Calculated properties

PET-MAD-S 1.6 (machine-learned potential) predicts that tetragonal Ba5AuZn4 (No. 123) has a formation energy of -0.32 eV per atom.
MACE-MPA-0+D3(BJ) (machine-learned potential) predicts that tetragonal SrCu2O2 (No. 141) (+1.5% uniaxial strain parallel to [110]) has an energy relative to the unstrained cell of 0.559 meV/atom and a uniaxial stress, positive in tension of 0.823 GPa.
MVS gives Ba4Sr3MgGe4 (Pm) a calculated band gap of 0.56 eV.
DFT (PBEsol) predicts that monoclinic ordered Cs0.5K0.5GeH3 (No. 6) (remark: without LO-TO splitting) has a highest zone-center phonon of 1731 cm⁻¹.